Computed values

r²SCAN+rVV10 predicts that SbTeBr (#156) has a formation energy of -0.39 eV per atom. DFT (r2SCAN) predicts that a (001)-oriented Li4ZrNbTe2O12 surface (#1) has a surface energy of 0.56 J/m². the RPA on formation and cohesion (on r²SCAN's orbitals) gives Rh6Pb2B (#225) a cohesive energy by the RPA of 5.24 eV per atom and a formation energy by the RPA of -0.19 eV per atom. hybrid DFT (HSE06) predicts that Cd2TeSe (#115) has a calculated band gap of 1.36 eV.